[DFT-r2SCAN] interstitial O near SiO2 on the (0001) and (000-1) faces of 4H-SiC, 0.4 Å into the amorphous SiO2 from interface 2, the C face, (000-1), of 4H-SiC against SiO2, bonded to 1 C + 1 Si at charge +1, bonded to 3 Si at charge -2, Fermi level at the VBM of 4H-SiC, against O2 molecules (remark: one site in one model; not checked against measurements): E_f (q = +1) = 0.07 eV, E_f (q = 0) = -1.26 eV, E_f (q = -1) = 1.86 eV, E_f (q = -2) = 4.24 eV
[transition-state theory on HSE06-D3(BJ)//r2SCAN+rVV10] amorphous Si3N4 with 4.3 F and 4.3 NH per nm², etch step (*N)SiF3 + Cl(g) → *N• + SiClF3(g) (Cl• breaking the last Si-N back bond, from the Si side; once the site has reacted with 2 HF), at a site where one Si atom starts bonded to F at 1.57, F at 1.58, F at 1.58, N at 1.67 Å, 1.16 nm² cell (remark: this method missed its lab check on barriers; a higher saddle may lie on the way; its edge-sharing tetrahedra may be unusually reactive; one patch of a glass that a learned potential made; one site of one small amorphous model; semilocal DFT tends to lower or remove radicals' barriers; the products lie above the transition state; the surface is metastable, as it has a lower form; without the halogen atom's spin-orbit coupling): log10 of the pseudo-first-order rate constant in s⁻¹ per free site, from the gas at 1 Torr and 600 °C = 3.3
[DD-RSH-CAM] α-aluminum fluoride, Ag_{i} (remark: a lower state may be missing; the carriers may be the host's own; a charge may not be stable; this method missed its lab check on levels): ZPL (e⁻ capture at q = +2) = 11.55 eV, lattice relaxation energy for electron capture by the +2 charge state = 1.82 eV, mean phonon energy ħω for electron capture at q = +2 = 67 meV, S (Huang–Rhys, lower bound) for e⁻ capture at q = +2 = 27.1, classical barrier for electron capture by multiphonon emission at a center of charge +2 = 13.03 eV, PL peak position for radiative electron capture by the +2 charge state = 9.73 eV
[r2SCAN on r2SCAN+rVV10 geometries] As2Se3 in the amorphous state, reaction As-Se + HCl → As-Cl + H-Se of one molecule with one As-Se bond, at one 2.4 Å bond picked as typical, with the attacked As bonded to 3 Se, and the leaving Se to 1 Se and 1 As at an angle of 97° to the bond (remark: barely checked against measurements; a learned potential made the glass; other bonds change too; probably about 0.2 eV too low, to judge by coupled cluster on molecules; the highest of 2 saddles; includes a lasting rearrangement of the glass): energy of the transition state with respect to the separated reactants (free molecule and glass) = 1.16 eV
[RPBE//rev-vdW-DF2] CH3CH2I* dissociation to C2H5* and I* on Ir(111) with 1.9 preadsorbed methylcyclopentadienyl groups per nm², lateral cell area: 1.61 nm² (remark: any barrier to entering the layer is left out; further bonds break past the saddle): apparent activation barrier, referenced to the gas-phase reactant = 0.85 eV
[HSE06 ΔSCF on r2SCAN geometries] zinc-blende gallium arsenide (F-43m, #216), As_{Ga}–B_{Ga}, charge +2, atom: B with 4 As at 2.15 to 2.20 Å, part of the defect (remark: such values missed their lab check, which had only other elements; one k-point can split like atoms by about 0.3 eV): B 1s core-level shift with respect to B_Ga in the 0 charge state = 0.53 eV
[r2SCAN+rVV10] amorphous GeSe2, reaction Ge-Se + H2O → Ge-OH + H-Se of one molecule with one Ge-Se bond, at one 2.41 Å bond picked for a low transition state, with the attacked Ge bonded to 4 Se, and the leaving Se to 2 Ge at an angle of 108° to the bond, at the transition state (remark: a learned potential made the glass; the highest of 2 saddles): wavenumber of the imaginary mode with the remaining glass immobilised = 104 cm⁻¹, Ge···Se separation of the attacked centre and the leaving atom = 3.20 angstrom, Ge–O_mol distance at the attacked Ge = 2.08 angstrom, distance of the transferred hydrogen atom from the molecule's oxygen atom = 1.00 angstrom, Se···H distance (leaving atom to transferred atom) = 2.35 angstrom
[harmonic transition-state theory on optB88-vdW//rev-vdW-DF2] elementary step *Al(N(CH3)3) → *Al + *N(CH3)3 over Pt(111) (remark: the same calculation in rev-vdW-DF2 missed its lab check on barriers): log10 k_fwd (s⁻¹) at 200 °C = -1.2, log10 k_fwd (s⁻¹) at 300 °C = 1.4, log10 k_fwd (s⁻¹) at 400 °C = 3.1, 300 °C reverse rate constant per site at unit coverages, log10(k/s⁻¹) = 7.1
[DFT-r2SCAN] Nb2N (P-31m), Sc on Nb's site (remark: not checked against measurements): heat of solution of scandium (references: bulk Sc and bulk Nb) = -0.74 eV
[r2SCAN with semicore states] amorphous multicomponent oxide with In, Ga and Zn cations in a mole ratio of 1:2:1, O atom (bonded to 2 In, 1 Ga and 1 Zn at 1.85 to 2.39 Å), pristine structure from quench run 5 (remark: such values missed their lab check; a learned potential made the glass): ¹⁷O quadrupolar coupling constant C_Q = 3.99 MHz
[PBEsol ΔSCF on r2SCAN geometries] rhombohedral lanthanum aluminate, Hf_{Al}–Va_{O}, charge +1, atom: Hf with 5 O at 2.01 to 2.03 Å, part of the defect (remark: such values missed their lab check, which had only other elements; the frozen core may make Hf's shifts 10 to 20% too large): Hf 4f core-level shift with respect to Hf_Al in the +1 charge state = -0.02 eV
[PBEsol ΔSCF on r2SCAN+rVV10 geometries] aminated m-HfO2(001) with 3.8 bridging NH2/nm² and 3.8 bridging OH/nm², Si atom (bonded to 4 F, and to O of the surface) of intact adsorbed SiF4, adsorbate coverage of 0.95 per nm² (remark: not checked against measurements; the surface is metastable, as it has a lower form): ΔE_B(Si 2p3/2) relative to Si bound to 4 F in SiF4(g) = -3.82 eV
[r2SCAN + transition-state theory with a kT/h prefactor] Ga DB (As_2O back-bonded) near Al2O3/In0.5Ga0.5As(001) with cation termination, 0.5 Å into the In0.5Ga0.5As from interface 2, the lower cation-terminated (001) face of In0.5Ga0.5As against Al2O3, total charge 0, reaction: among the atoms of Ga-H + H′2, a step that breaks In-H and H-H and forms Ga-H, In-O and H-H (remark: one path at one site in one model; a more direct path may be much lower; the reactants have a lower arrangement; not checked against measurements): order of magnitude, log10(k/s⁻¹), of the forward rate with zero-point vibrational energy correction at 125 °C = 10.0, order of magnitude, log10(k/s⁻¹), of the forward rate with zero-point vibrational energy correction at 400 °C = 11.4
[DFT-r2SCAN] excess carbon atom in a-TaN, one periodic cell, energetically preferred site, d(Ta) = 2.09, 2.16, 2.20, 2.22, 2.31, 2.40 Å, ZPE-uncorrected (remark: not checked against measurements; a most stable site has a host atom moved to another place, and a lower one may have been missed; a learned potential made the glass): solution energy at the most stable site per atom, relative to diamond = -1.09 eV
[r2SCAN ΔSCF on HSE06+D3(BJ) geometries] amorphous SiO2 on single-layer MoS2, Si atom (bonded to 3 O at 1.61 to 1.66 Å and 1 Si at 2.35 Å; 1.3 Å from the defect's centre; 2.0 Å into the amorphous SiO2 from the interface) at an O vacancy (charge 0; 1.8 Å into the amorphous SiO2 from the interface) in a stack (remark: atoms' shifts narrowly missed their lab check; one small model of the interface; the frozen core made Si's shifts 12% too large in test molecules): Si 2p BE shift (reference: mean peak position inside the amorphous SiO2, defect absent) = -1.24 eV
[DFT-r2SCAN] interstitial Ti in a-SiOₓ with stoichiometry parameter x = 1.5, averaged over the lowest-energy site in each cell (remark: not checked against measurements; the glass is a bond-switching model; charge or spin leaves the guest in some cells): (+2/+1) CTL above the VBM = 0.68 eV, (+1/0) CTL above the VBM = 1.62 eV